r²SCAN+rVV10 gives the reaction CH2CH(CH3)2* → H* + CH2C(CH3)2(g) (β-hydride elimination; the group's β H atom goes to a surface Si atom that is two bonds from its site) at the two atoms of one dimer (Si-CH2CH(CH3)2 and Si-H) on otherwise adsorbate-free Si(001)-(2×1) (in-plane supercell area 2.36 nm²) (remark: not checked against measurements; a state with two lone dangling bonds may have a lower, spin-polarized form) an energy barrier of 1.25 eV, a reverse barrier from the adsorbed products of 0.45 eV and an overall energy barrier including desorption (largest rise from any state to a later one) of 1.70 eV.